r2SCAN run on tetragonal NbWMo (No. 107), (100) face, slab thickness = 11.1 Å finished: electronic DOS in a window of about ±0.2 eV centered on the Fermi energy = 0.833 states/eV per atom
PBEsol run on orthorhombic Ra₂AuO₃ (No. 71) finished: electronic DOS in a window of about ±0.2 eV centered on the Fermi energy = 0.074 states/eV per atom